ωB97M-V/SMD//B3LYP-D4 with no outer waters gives the aqueous conversion of [Ga(C2HO4)(H2O)5]²⁺ (octahedral, singlet, ligand bound by 1 carboxyl O, protonated at carboxyl O) to [Ga(C2HO4)(H2O)4]²⁺ (octahedral, singlet, ligand bound by 2 carboxyl O, protonated at carboxyl O) (balanced by liquid water; ligand, in any protonation state: oxalate) (remark: not checked against measurements) a standard Gibbs energy change at 25 °C of -1.0 kJ/mol.
DD-RSH-CAM gives the P interstitial (P_i) in cubic diamond (C) (remark: a lower state may be missing; this method missed its lab check) a transition level above valence band (+1/0) of 1.76 eV, a transition level below conduction band (+1/0) of 3.79 eV, a transition level above valence band (0/-1) of 4.27 eV and a transition level below conduction band (0/-1) of 1.29 eV.
r2SCAN + spin-orbit coupling + Boltzmann transport with a constant mean free path gives B2 ScPt [Pm-3m] (r2SCAN structure) (remark: not checked against measurements; the lattice has imaginary phonons at 295 K in one or more functionals) a transverse orbital magnetoresistance Δρ/ρ (averaged over three axes, with field times mean free path at 100 T nm) of 0.33 %, a transverse orbital magnetoresistance Δρ/ρ (averaged over three axes, with field times mean free path at 1000 T nm) of 13 %, a longitudinal orbital magnetoresistance Δρ/ρ (averaged over three axes, with field times mean free path at 100 T nm) of 0.072 % and a longitudinal orbital magnetoresistance Δρ/ρ (averaged over three axes, with field times mean free path at 1000 T nm) of 3.7 %.
LAK + defect scattering theory predicts that substitutional Sn on the Cu site (Sn_Cu) in tetragonal CuAl2 [I4/mcm] (remark: not checked against measurements) has a residual resistivity in the dilute limit (averaged over directions) of 2.48 μΩ cm per at.%.
harmonic transition-state theory on RPBE//rev-vdW-DF2 predicts that the reaction Al(CH3CH(CH2)CH3)2(Me-amd)* → Al(CH3CH(CH2)CH3)2* + Me-amd* on Al/Ni-terminated NiAl(110) (Me-amd: N,N'-dimethylacetamidinate) has a log10 of the backward rate constant in s⁻¹ (300 °C, per site at unit coverages) of 5.5 and a log10 of the reaction probability per collision from the gas (300 °C) of -16.6.
RPBE at r2SCAN's lattice predicts that a pair made of a substitutional B atom and a substitutional Pt atom (B_Si–Pt_Si) in diamond cubic Si [Fd-3m] (Cs-symmetric defect, net charge -1) has a bond length B-Si (the shortest at the defect, 64-site cell, one k-point) of 2.000 Å.
PBE0-D3(BJ)//ωB97X-D3(BJ) predicts that the gas-phase dissociation Zr(MeCp)2(OMe) → Zr(MeCp)2 + OCH3 (remark: not checked against measurements) has a bond dissociation energy at 0 K of 4.59 eV.
r2SCAN+rVV10 gives wurtzite Al0.67Sc0.33N with Ga on 16.7% of the cation sites ((0001) film at 0% biaxial strain, one quasi-random Al24Sc16Ga8N48 cell) a density of 3.844 g/cm³, an effective polar phonon frequency (perpendicular to c) of 594 cm-1 and an effective polar phonon frequency (along c) of 485 cm-1.
ωB97M-V//ωB97X-D3(BJ) gives the gas-phase ion-pair formation e⁻ + Ni(dmamp)2 → Ni(dmamp)⁻ + dmamp⁺ (rearranged) + e⁻ (dmamp: 1-dimethylamino-2-methyl-2-propoxo) (remark: not checked against measurements; a ground state's spin is unsure) a thermochemical threshold energy at 0 K of 8.94 eV.
DLPNO-CCSD(T)/CBS//B3LYP-D4 plus ωB97M-V/SMD solvation gives the combined attack of HF and H3O⁺ on a Si(OSiH3)2(OH)-OSiH3 cluster representing SiO2 with Si–O bond rupture in aqueous medium (reactants plus 3 explicit H2O, preformed etchant complex conc. 1 M, associative mechanism) (remark: this method missed its lab check) a Gibbs energy of the reactant complex relative to the separated reactants (25 °C) of 28.0 kJ/mol, a Gibbs energy of the first transition state relative to the separated reactants (Si-F forms and H transfer, 25 °C) of 78.2 kJ/mol, a Gibbs energy of the first intermediate relative to the separated reactants (adduct, 25 °C) of 56.9 kJ/mol, a Gibbs energy of the second transition state relative to the separated reactants (H transfer, 25 °C) of 57.8 kJ/mol, a Gibbs energy of the second intermediate relative to the separated reactants (adduct, 25 °C) of 42.5 kJ/mol and a Gibbs energy of the product complex relative to the separated reactants (25 °C) of 19.9 kJ/mol.
HSE gives near-interface Al_Ga with added H in a-SiO2/a-InGaZnO4 (model 2) (at a depth of 6.4 Å in amorphous InGaZnO4 from interface 1) (remark: one site in one model; shallow levels aren't counted) a stable charge across the gap of amorphous InGaZnO4 of 1 e.
r2SCAN+rVV10 predicts that Mg-doped monoclinic Hf0.5Zr0.5O2 (P21/c) with Mg on 3.12% of cation sites and charge-compensating vacancies on 1.56% of O sites (epitaxial constraint: polar phase (001), biaxial strain -1%, orientation of lowest energy for this phase, 1 SQS, Zr16Hf15MgO63) has a mean Born effective charge of Mg of 2.26 e, a mean Born effective charge of Hf of 5.15 e, a mean Born effective charge of Zr of 5.23 e and a mean Born effective charge of O of -2.59 e.